When Hg3Zn3Se2S2Te2 [Cm] is calculated with DFT (LDA) (remark: doubtful: it includes the strain energy of another functional's geometry), the alloy formation enthalpy from the Cm parent compounds Hg3Zn3Se4Te2 and Hg3Zn3S4Te2 is -6.880 meV/atom.